Calculated properties

r²SCAN ΔSCF on r²SCAN+rVV10 geometries run on bare Si(111), with adatoms and rest atoms (2×2), C atom (bonded to H and 2 C, and to Si of the surface) of intact adsorbed pyridine, coverage 0.65 per nm² (remark: the real surface's full reconstruction is left out) finished: C 1s binding energy (referenced to the vacuum level of the adsorbate-free surface, calibrated to one measured line) = 289.12 eV
harmonic transition-state theory on optB88-vdW//rev-vdW-DF2 run on reaction AlH3(N(CH3)3)* → AlH3* + N(CH3)3* on Al-terminated RuAl(100) precovered with 3.1 (Cp) per nm², 1.61 nm² cell (remark: the same calculation in rev-vdW-DF2 missed its lab check on clean surfaces' barriers; no saddle, and the path may rise further; may be too fast, as any rise to the separated fragments isn't counted) finished: log10(kf/s⁻¹) at 200 °C = 6.3, log10(kf/s⁻¹) at 300 °C = 7.7, log10(kf/s⁻¹) at 400 °C = 8.7, log10 of the probability of reaction per impinging gas molecule at 300 °C, provided the layer does not block it = -0.6
r²SCAN molecular dynamics run on ruthenium (0001) (clean starting surface, added chlorine coverage 7.9 nm⁻²), recoil ejection of RuCl from the surface, kick along the outward normal to the group fragment of 1 Ru and 1 Cl as a whole with ligands that it shared with its neighbours, which has 9 Ru-Ru, 2 Ru-Cl and 2 Cl-Ru bonds to the surface and whose Ru lies 2.09 Å below the highest atom, 0.76 nm² cell at 0 K, one trajectory after a recoil of 10.08 eV finished: kinetic energy of the fragment of 1 Ru and 1 Cl along the normal (at 14.89 fs) = 9.01 eV, kinetic energy of the fragment of 1 Ru and 1 Cl along the normal (at 29.95 fs) = 7.38 eV, kinetic energy of the fragment of 1 Ru and 1 Cl along the normal (at 46.34 fs) = 5.78 eV, kinetic energy of the fragment of 1 Ru and 1 Cl along the normal (at 64.26 fs) = 4.81 eV, kinetic energy of the fragment of 1 Ru and 1 Cl along the normal (at 82.29 fs) = 4.18 eV, kinetic energy of the fragment of 1 Ru and 1 Cl along the normal (at 105.19 fs) = 3.46 eV
r²SCAN ΔSCF on r²SCAN+rVV10 geometries run on dried amorphous SiO₂ surface with strained, exposed Si and a free OH density of 1.4 nm⁻², C atom (bonded to 3 H and Hf, and to Si of the surface) of intact adsorbed HfCp2Me2, coverage 0.69 per nm² (remark: not checked against measurements; one small patch, and a learned potential made the glass; the surface is metastable, as it has a lower form; partly dissociated, with a bond stretched by over 18%; at best metastable, as a reacted form is lower) finished: core-level C 1s binding-energy shift (relative to C bonded to 3 H and Hf in gaseous HfCp2Me2) = 2.59 eV, initial-state part of the C 1s shift (relative to C bonded to 3 H and Hf in gaseous HfCp2Me2) = 3.26 eV, final-state (screening) part of the C 1s shift (relative to C bonded to 3 H and Hf in gaseous HfCp2Me2) = -0.67 eV
rev-vdW-DF2 run on unmodified molybdenum (110), ordered monolayer of the thiol C11H25NS (R-SH → RS* + ½ H2, R = 11-aminoundecyl), 4.09 molecules per nm², 2 per cell (remark: this kind of calculation missed its lab check; such tilts were far too large) finished: average tail tilt angle from the surface normal = 44 degrees
PBEsol run on wurtzite ZnO with 25% Ca on the cation sublattice, (0001) film at +2% biaxial strain, one quasi-random Zn36Ca12O48 cell (remark: not checked against measurements) finished: open-circuit LA velocity along c, vL^D = 5.69 km s⁻¹
PBEsol on rescaled r²SCAN geometries run on HfB2 (space group P6/mmm), F trapped at a vacancy of B, F next to 3 Hf and 4 B, including the vacancy's formation, F taken from F2 gas, removed B referred to the pure element (remark: not checked against measurements) finished: solution energy E_sol excluding zero-point energy = 3.10 eV, ZPE-corrected solution energy (ZPE from r2SCAN) = 3.16 eV
RPBE on r²SCAN geometries run on orthorhombic dimolybdenum carbide (Mo₂C) (space group #60), vacancy-mediated migration of Li, on Mo's site, paired with a vacancy of Mo, axes a < c < b (remark: the same calculation in r2SCAN missed its lab check) finished: diffusion activation energy at constant vacancy concentration = 2.53 eV
LAK on r²SCAN geometries run on C2/m β-Ga₂O₃ with 5.56% I-for-O substitution (3.2×10²¹ dopants per cm³), periodic array of neutral dopants, site beside 3 Ga (1 of them tetrahedral), at the undoped r2SCAN lattice, no spin-orbit coupling (remark: not checked against measurements) finished: EF − EC = 1.675 eV
LAK on r²SCAN geometries run on a-InGaZnO₄, O atom (bonded to 2 In, 1 Ga and 1 Zn; 3.23 Å from the defect) at an O vacancy holding one H (charge -1; as H on metal; the missing O was bonded to 1 Ga and 3 Zn; nearest metals Zn at 1.6 Å, Zn at 1.8 Å, Ga at 1.9 Å, Zn at 2.0 Å and In at 3.4 Å) (remark: such values missed their lab check; a learned potential made the glass; metals trap two of the electrons, and in HSE06 such forms are almost never as stable as charge +1) finished: ¹⁷O C_Q = -1.25 MHz
binary-encounter-Bethe (BEB) theory on G0W0 levels//ωB97X-D3(BJ) run on gaseous Rh(OAc), name: (acetato)rhodium (remark: not checked against measurements) finished: peak electron-impact total ionization cross section (TICS) = 15.5 Å², electron kinetic energy at the ionisation cross-section peak (E_peak) = 81 eV
HSE06-D3(BJ)//r²SCAN+rVV10 run on clean InN(0001) with a 2×2 In-adatom reconstruction, neutral Y atom on In's site, 1.30 nm² cell (remark: r2SCAN+rVV10 missed its lab check; its electronic state is in doubt) finished: segregation energy from layer 5 to the adatom position, negative if favorable = 3.34 eV, E_seg from atomic layer 5 to a surface-layer site carrying an adatom (negative if favourable) = 0.14 eV, E_seg (atomic layer 5 → threefold site in layer 1, negative = favorable) = -0.17 eV, seg. energy (5th → 3rd atomic plane, negative if the 3rd is preferred) = -0.06 eV
one-shot HSE06 on r²SCAN+rVV10 orbitals and geometries run on isolated slab with 6 metal-atom layers built from bulk antipolar Pbca HfO₂ in the (100) orientation, indexed on a 10.0 × 5.2 × 5.0 Å cell, with 1 × (O replaced by 2 Cl) on each face per 26 Å² cell (remark: not checked against measurements; the bare film is only metastable) finished: substitution energy per O replaced with 2 Cl, relative to the clean slab, with HCl as reactant and H₂O as by-product (negative if exothermic) = -1.269 eV, Δ(E_vac − E_VBM) relative to the bare film (bulk VBM, mean of the two faces) = 1.06 eV
r²SCAN+rVV10 run on monolayer MoS2, with one top S in 16 missing, reaction TiCl4 → TiCl3* + Cl* (dissociative adsorption), 1.40 nm² cell (remark: this method missed its lab check on barriers; a spin crossing wasn't calculated; its electronic state is in doubt; the saddle may be that of another motion) finished: reverse barrier = 0.16 eV
PBEsol ΔSCF on HSE06 geometries run on amorphous Al₂O₃ capped with amorphous ZrO₂, Al atom (bonded to 3 O at 1.79 to 1.94 Å; 1.6 Å from the defect's centre; 4.1 Å into the amorphous Al2O3 from the interface) at an O vacancy (charge 0; 3.0 Å into the amorphous Al2O3 from the interface) in a stack (remark: atoms' shifts narrowly missed their lab check; one small model of the interface; the frozen core made Al's shifts 12% off in test molecules) finished: aluminum 2p binding energy minus its average over the interior of the amorphous Al₂O₃ lacking the defect = -1.25 eV, aluminum 2p chemical shift excluding final-state screening, referred to the average photoemission line inside the amorphous Al₂O₃ film without the defect = -0.51 eV, Al 2p binding energy shift arising from final-state effects, relative to the average line inside the amorphous Al₂O₃ in the absence of the defect = -0.74 eV
r²SCAN+rVV10 run on Ir(111) (clean), band of the in-plane vibration of H bonded to three Ir (the lower in wavenumber of 2 such; one mode per cell) at the reacting site after the step Me* → CH2* + H* (earlier: Me is adsorbed alone), 1.0 nm² cell (remark: such values missed their lab check in r2SCAN+rVV10; other bonds also changed, which the equation doesn't show; the product may have lower forms) finished: harmonic wavenumber = 603 cm^-1, ν̃_harm with H replaced by ²H = 427 cm^-1
a mean-field microkinetic model on optB88-vdW//rev-vdW-DF2 (worse than guessing on published processes) run on thermal ALD of ScSi on Sc/Si-terminated ScSi(010) (axes c < a < b) from Sc(Me-amd)Cp2, then Si2H6, doses: 10 Pa for 2 s then 100 Pa for 10 s, with 5 s purges, Me-amd: N,N'-dimethylacetamidinate (remark: this model missed its lab check; the model has no silicide that is richer in Si; the precursor already loosens a ligand as it lands; the model has no sink for the precursor's carbon, so any that stays limits growth; no growth of ScSi, with solid SiC favoured; that may be false, as this functional puts deposition too far uphill) finished: net areal density of Sc atoms added per cycle at 100 °C = 0.00 atoms/nm², net areal density of Sc atoms added per cycle at 200 °C = 0.00 atoms/nm², net areal density of Sc atoms added per cycle at 300 °C = 0.00 atoms/nm², net areal density of Sc atoms added per cycle at 400 °C = 0.00 atoms/nm²
ωB97M-V/SMD//B3LYP-D4 run on the aqueous cleavage of the Ga-O bond of Ga(OH)2(H2O)-OGa(OH)2(H2O) (a cluster model of Ga2O3) by HO2⁻ (keeping its O-O bond), 3 further explicit waters, etchant at 1 mol/L, a path on which the metal first binds the new group (remark: this method missed its lab check; the metal has fewer neighbors than in many solids, so may react far more easily than its film; the metal may hold too few waters; ωB97M-V's barriers on metals are below measured ones; forms with a further bridge, which can be much lower, were left out) finished: maximum Gibbs energy rise from the reactants or any minimum to a later transition state at 25 °C = 35.3 kJ/mol, log10 of the Eyring rate constant per bond (s⁻¹) at 25 °C and 1 M etchant = 6.6
PBEsol run on tetragonal titanium trialuminide (TiAl₃) (space group #139), D022 structure, in tension along [110], other stresses relaxed finished: true tensile stress σ at ε = 1% = 2.58 GPa, true tensile stress σ at ε = 2.5% = 6.02 GPa, true tensile stress σ at ε = 5% = 10.7 GPa, true tensile stress σ at ε = 7.5% = 14.4 GPa, true tensile stress σ at ε = 10% = 17.1 GPa, true tensile stress σ at ε = 12.5% = 18.8 GPa
LDA on PBEsol geometries run on TiSi2 (space group Fddd), randomly placed V atoms on Ti sites, 11.9 per 100 lattice sites, or 36% of the Ti sites finished: DOS at EF = 0.24 states/(eV atom)
HSE06 on r²SCAN+rVV10 geometries run on La-doped polar orthorhombic ZrO₂ (Pca2₁) with La on 6.25% of cation sites and charge-compensating vacancies on 1.56% of O sites, (001) film at 0% biaxial strain, one quasi-random Zr30La2O63 cell, lowest unconstrained path found for polarization reversal in 32 formula units (remark: not checked against measurements) finished: activation barrier for ferroelectric switching = 24.2 meV per formula unit
DD-PBE0 on HSE06 geometries run on germanium (Ge), Cr on a lattice site, at the measured lattice, charge -1, spin 3/2, about C3v symmetry, nucleus: Cr with 4 Ge at 2.45 to 2.46 Å, part of the defect and with the most spin (remark: transition-metal guests' couplings missed their lab check; may be spin-contaminated; sensitive to the k-mesh; the orbital term is left out, and may be large) finished: isotropic ⁵³Cr hyperfine coupling constant = 8.88 MHz, chromium-53 anisotropic hyperfine coupling T (A∥ = a_iso + 2T) = -3.04 MHz
r²SCAN on HSE06 geometries run on β-silicon nitride, pair made of Ti at the Si position and Mg at the Si position, charge -1, spin 1/2, about C1 symmetry finished: spin population summed over all Mg atoms = 0.00 electrons, spin population summed over all N atoms = 1.00 electrons, spin population summed over all Si atoms = 0.00 electrons, spin population summed over all Ti atoms = 0.00 electrons
rev-vdW-DF2 run on unmodified gold (111), ordered monolayer of the alcohol C10H5F17O (R-OH → RO* + ½ H2, R = 1H,1H,2H,2H-perfluorodecyl), 3.43 molecules per nm², 1 per cell (remark: this kind of calculation missed its lab check; such changes were mostly too negative; without the herringbone reconstruction) finished: work function change upon coating = 0.95 eV
r²SCAN+rVV10 run on a free-standing (110) film of 6 cation layers cut from rutile (P42/mnm) TiO2, 2×1 cell, bare, doped with 2 Sm for Ti and 1 O vacancy per 38 Å² cell, dopants in the second cation layer (remark: not checked against measurements) finished: average bond-vector distortion on doping, cation layer 1 counted from the dopant side = 0.17 Å, average bond-vector distortion on doping, cation layer 2 counted from the dopant side = 1.10 Å, average bond-vector distortion on doping, cation layer 3 counted from the dopant side = 0.24 Å, average bond-vector distortion on doping, cation layer 4 counted from the dopant side = 0.09 Å, average bond-vector distortion on doping, cation layer 5 counted from the dopant side = 0.02 Å, average bond-vector distortion on doping, cation layer 6 counted from the dopant side = 0.01 Å
HSE06 on r²SCAN geometries run on amorphous Ga-Zn oxide (Ga:Zn = 5:1), O atom (bonded to 3 Ga at 1.85 to 1.97 Å), defect-free, quenched sample 3 (remark: such values missed their lab check; a learned potential made the glass) finished: ¹⁷O C_Q = 3.64 MHz
RPBE//rev-vdW-DF2 run on reaction Al(CH2CHCH2)(N(CH3)2)2* → Al(CH2CHCH2)(N(CH3)2)* + N(CH3)2* on Al-terminated Ni2Al3(10-11) (remark: this method puts whole depositions too far uphill) finished: reaction energy with each species adsorbed separately = -0.97 eV
r²SCAN run on tetragonal niobium arsenide (NbAs) (space group #109), isolated 0.69 nm thick (100) slab, 4 atomic layers, with 2.4 F atoms/nm² adsorbed in an ordered layer on the top face, 300 K, current along [010], by projection on atomic spheres (remark: a slightly lower magnetic state may exist) finished: ballistic conductance fraction on the F adatoms = 0.5 %, fraction of the ballistic conductance carried by layer 1 from the top (Nb/As) = 21.2 %, fraction of the ballistic conductance carried by layer 2 from the top (Nb/As) = 21.9 %, fraction of the ballistic conductance carried by layer 3 from the top (Nb/As) = 23.6 %, fraction of the ballistic conductance carried by layer 4 from the top (Nb/As) = 32.8 %
G0W0@ωB97X-D3(BJ)//ωB97X-D3(BJ) run on gaseous SnH2(PMe3), name: dihydrido(trimethylphosphine)tin finished: binding energy of occupied level 1, counted from the highest, with levels of like energy grouped = 7.4 eV
HSE06 (relaxed in HSE06) run on O vacancy filled by one H in amorphous Ga-Sn-Zn oxide, Ga:Sn:Zn atomic ratio 1:2:4 (remark: a learned potential made the glass; not checked against measurements; leaves out levels buried in the valence band; some of its traps are shallow in r2SCAN, and may ionise in a larger cell) finished: SD over sites of the filled KS defect level, q = -1 = 0.22 eV
LAK on r²SCAN geometries run on amorphous In-Zn oxide (In:Zn = 2:1), O atom (bonded to 2 In and 1 Zn; to 2 In and 2 Zn without the defect; 3.03 Å from the defect) at an O vacancy (charge 0; the missing O was bonded to 3 In and 1 Zn; nearest metals In at 1.2 Å, In at 2.2 Å, In at 2.4 Å, Zn at 2.6 Å and In at 3.6 Å) (remark: such values missed their lab check; a learned potential made the glass; it may ionize in a larger cell) finished: ¹⁷O C_Q = 4.65 MHz
LAK on r²SCAN geometries run on amorphous indium gallium oxide with an atomic In:Ga ratio of 1:2, Ga atom (bonded to 4 O; 3.45 Å from the defect) at interstitial H (charge -1; as a hydroxyl; nearest metals Ga at 2.4 Å, Ga at 2.6 Å, In at 2.6 Å, Ga at 2.7 Å and In at 3.0 Å) (remark: such values missed their lab check; a learned potential made the glass; metals trap two of the electrons, and in HSE06 such forms are almost never as stable as charge +1) finished: gallium-71 quadrupolar coupling C_Q = -21.2 MHz